First-principles data

crystal  symmetry  system  method  result
ReAlGe (001)  P4/nmm  -  r²SCAN  specific surface energy 1.55 J/m²
Ca₇Ge₄Cl₂₈  P-1  -  HSE06  calculated band gap 5.02 eV
ScZr₂B₂N₂  R-3m  -  r²SCAN  formation energy from the elements -1.63 eV/atom
Bi₃(TeO₆)(BO₃)  P6₃  -  HSE06  formation energy from the elements -1.41 eV/atom
As₂Te₃  P2₁/c  temperature: 300, bands: hse06, doping: 19  Boltzmann transport at a constant relaxation time (r²SCAN's bands fitted to HSE06's, with spin-orbit coupling)  thermopower at n = 10¹⁹ cm⁻³ and T = 300 K within the constant scattering time approximation -359 μV K⁻¹; transport effective mass at an electron density of 10¹⁹ cm⁻³ and 300 K 0.49 m₀; n-type complexity factor Nv*K* at 300 K and n = 10¹⁹ cm⁻³ 5.9; peak thermoelectric power factor (PF) for electrons at 300 K with a constant relaxation time of 10 fs 16.2 μW/(cm K²); peak thermoelectric power factor (PF) for electrons along the most favorable axis at 300 K with a constant relaxation time of 10 fs 25.1 μW/(cm K²); n-type PF_best/PF_worst at 300 K and the optimal doping for the best axis 2.2
GdAu₃O₆  R-3  -  r²SCAN  bulk modulus 69 GPa
TaB2  R-3m  -  r²SCAN  logarithmic average phonon frequency ω_log in r2SCAN 27.5 meV; defect-free London length λL with the r2SCAN functional 41 nm; intrinsic coherence length ξ0 from r²SCAN 204 nm; relative spread of the superconducting gap Δk across the Fermi surface in r2SCAN 68 %; λ⟨ω²⟩ (r2SCAN) 1207 meV²
NiW2S4F2  P-3m1  -  r²SCAN  bulk modulus 43 GPa